DFT results

With r²SCAN, we obtain for NaCu2 (Fd-3m) (on the lattice of NaPt2) a mean density of states in a window of roughly ±0.2 eV centred on E$_F$ of 0.308 states/eV per atom, a G$_H$ of 23.18 GPa, an isotropic Young's modulus in the Voigt–Reuss–Hill (VRH) scheme of 55.75 GPa, a single-crystal elastic constant C11 of 59.25 GPa, a single-crystal elastic constant C12 of 17.25 GPa and a single-crystal elastic constant C44 of 24.76 GPa.
Calculations on Al$_2$AgCo (P4/mmm, tetragonal) (biaxially strained by -2% in the (001) plane) with r²SCAN yield a mean density of states in a window of roughly ±0.2 eV centred on E$_F$ of 0.256 states/eV per atom, a mean Fermi velocity ⟨v$_F$⟩ of 7.798 10⁵ m/s, a spin polarization near the Fermi level of 26.51 % and a highest spin moment of any atom of 0.616 μ_B.
Calculations on NdAu2Ge2 (I4/mmm) (on the lattice of NdAu2Si2) with PBEsol yield a mean density of states in a window of roughly ±0.2 eV centred on E$_F$ of 1.243 states/eV per atom, a spin polarization near the Fermi level of 77.80 % and a highest spin moment of any atom of 3.085 μ_B.
With PBEsol, we obtain for CuAl$_2$ (P-3m1, trigonal) (biaxially strained by +1% in the (0001) plane) a mean density of states in a window of roughly ±0.2 eV centred on E$_F$ of 0.232 states/eV per atom, a mean Fermi velocity ⟨v$_F$⟩ of 10.29 10⁵ m/s and a mean in-plane normal stress in the tension-positive convention of 1.933 GPa.
Calculations on Mn$_2$Ni$_3$Pd$_3$N$_2$ (P4mm, tetragonal) with PBE yield a mean density of states in a window of roughly ±0.2 eV centred on E$_F$ of 0.659 states/eV per atom, a spin polarization near the Fermi level of -44.26 % and a highest spin moment of any atom of 4.173 μ_B.
Calculations on TaVHf$_2$Si$_4$ (Pmmm, orthorhombic) with PBEsol yield a mean density of states in a window of roughly ±0.2 eV centred on E$_F$ of 0.544 states/eV per atom.
With rSCAN, we obtain for Ru$_2$Ta$_3$ (P4/mmm, tetragonal) a mean density of states in a window of roughly ±0.2 eV centred on E$_F$ of 0.941 states/eV per atom.
Calculations on Ru3Pt (Pmm2) with vdW-DF2 yield a mean density of states in a window of roughly ±0.2 eV centred on E$_F$ of 1.343 states/eV per atom and a mean Fermi velocity ⟨v$_F$⟩ of 3.205 10⁵ m/s.
Calculations on BaSi$_2$ (R-3m, rhombohedral) (keeping the CaSi$_2$ lattice) with r²SCAN+D4 (remark: doubtful: the cells may differ in a second way, such as a distortion that only some of them made, so their differences needn't come from the stated change) yield a mean density of states in a window of roughly ±0.2 eV centred on E$_F$ of 0.227 states/eV per atom.
With TPSS, we obtain for Mn2SSe (P3m1) (remark: not the ground state; doubtful) a mean density of states in a window of roughly ±0.2 eV centred on E$_F$ of 0.190 states/eV per atom and a spin polarization near the Fermi level of -30.80 %.
Calculations on V$_6$CN$_2$ (P312, trigonal) with LDA yield a mean density of states in a window of roughly ±0.2 eV centred on E$_F$ of 0.501 states/eV per atom.
With MS2, we obtain for Sn$_3$In$_2$Ag$_2$Au$_3$ (Pm, monoclinic) a mean density of states in a window of roughly ±0.2 eV centred on E$_F$ of 0.395 states/eV per atom.
Calculations on TaZrV2Si4 (Pmm2) with PBEsol yield a mean density of states in a window of roughly ±0.2 eV centred on E$_F$ of 0.690 states/eV per atom.
Calculations on Al$_2$Ni (Immm, orthorhombic) with LAK yield a mean density of states in a window of roughly ±0.2 eV centred on E$_F$ of 0.264 states/eV per atom and a mean Fermi velocity ⟨v$_F$⟩ of 7.499 10⁵ m/s.
With PBE, we obtain for NbZrHfN$_3$ (Imm2, orthorhombic) (+1.6% biaxial strain parallel to (001), zero out-of-plane strain) a mean density of states in a window of roughly ±0.2 eV centred on E$_F$ of 0.349 states/eV per atom, a total energy per atom referenced to zero strain of 10.79 meV atom⁻¹ and a mean in-plane normal stress in the tension-positive convention of 9.577 GPa.
With LDA+SOC, we obtain for SnCu$_2$ZnO$_4$ (P4mm, tetragonal) (external pressure of 6 GPa) a mean density of states in a window of roughly ±0.2 eV centred on E$_F$ of 0.346 states/eV per atom.
Calculations on Al$_5$Ti$_3$ (Pmmm, orthorhombic) (uniaxial strain ∥ [100]: +1%) with LDA yield a mean density of states in a window of roughly ±0.2 eV centred on E$_F$ of 0.586 states/eV per atom.
Calculations on Ga$_2$InAs$_2$Sb (P3m1, trigonal) (biaxially strained by +2% in the (10-10) plane) with LDA (remark: doubtful) yield a mean density of states in a window of roughly ±0.2 eV centred on E$_F$ of 0.032 states/eV per atom.
Calculations on VHfO$_4$ (R-3m, rhombohedral) with TPSS yield a mean density of states in a window of roughly ±0.2 eV centred on E$_F$ of 0.491 states/eV per atom, a spin polarization near the Fermi level of 100 % and a highest spin moment of any atom of 1.072 μ_B.
Calculations on B2 AgMg (Pm-3m, cubic) with LDA yield a mean density of states in a window of roughly ±0.2 eV centred on E$_F$ of 0.272 states/eV per atom, a mean Fermi velocity ⟨v$_F$⟩ of 12.84 10⁵ m/s, a G$_H$ of 34.06 GPa, an isotropic Young's modulus in the Voigt–Reuss–Hill (VRH) scheme of 89.74 GPa, a single-crystal elastic constant C11 of 101.0 GPa and a single-crystal elastic constant C12 of 72.45 GPa. In the lab, it shows a C11 of 84 GPa (B2, single crystal, 298 K) and a C12 of 56 GPa (B2, single crystal, 298 K).
With WC, we obtain for CuGaSi (P4/nmm) (-3% biaxial strain in the (001) plane) a mean density of states in a window of roughly ±0.2 eV centred on E$_F$ of 0.289 states/eV per atom.
Calculations on TaTiSi4 (F222) (on the lattice of ZrTiSi4) with PBE yield a mean density of states in a window of roughly ±0.2 eV centred on E$_F$ of 0.289 states/eV per atom.
Calculations on NiZrSi$_2$ (Pmn2$_1$, orthorhombic) (uniaxial strain ∥ [001]: -3%) with LDA yield a mean density of states in a window of roughly ±0.2 eV centred on E$_F$ of 0.275 states/eV per atom.
With PBEsol, we obtain for AlZn$_2$Hf (P4/mmm, tetragonal) (keeping the HfZn$_2$Ga lattice) a mean density of states in a window of roughly ±0.2 eV centred on E$_F$ of 0.284 states/eV per atom, a mean Fermi velocity ⟨v$_F$⟩ of 7.018 10⁵ m/s, a G$_H$ of 77.69 GPa, an isotropic Young's modulus in the Voigt–Reuss–Hill (VRH) scheme of 191.7 GPa, a single-crystal elastic constant C11 of 205.5 GPa and a single-crystal elastic constant C12 of 90.60 GPa.